crystal & symmetry & case & functional & mean nearest-neighbour distance [angstrom] & height difference between the highest and lowest nuclei in the film [angstrom] & shortest interatomic distance [angstrom] \\
\hline
Ir4Pt5 & I4/mmm & (110) surface, 11.7 Å film & r2SCAN & 2.662 & 9.769 & 2.595 \\
Fe$_{5}$B$_{2}$(100) surface & Cmmm, orthorhombic & 5.8 Å thick & r2SCAN & 2.066 & 4.370 & 1.760 \\
PdAu$_{2}$In$_{6}$(001) surface & Immm, orthorhombic & 6.9 Å thick & r2SCAN & 2.801 & 4.668 & 2.775 \\
YNbAsO(100) surface & P4/nmm, tetragonal & 5.9 Å thick & r2SCAN & 2.375 & 4.210 & 2.146 \\
Ba$_{2}$MgAu(110) surface & P4/mmm, tetragonal & 8.5 Å thick & r2SCAN & 3.445 & 5.902 & 3.260 \\
Co3PtCu3 & R3m & (11-20) surface, 3.8 Å film & r2SCAN & 2.387 & 2.843 & 2.106 \\
CrRu$_{3}$(11$\bar{2}$0) surface & P$\bar{6}$m2, hexagonal & 8.0 Å thick & r2SCAN & 2.460 & 6.572 & 2.321 \\
Sc$_{3}$Rh$_{4}$Cu(10$\bar{1}$0) surface & R$\bar{3}$m, rhombohedral & 3.8 Å thick & r2SCAN & 2.502 & 3.114 & 2.331 \\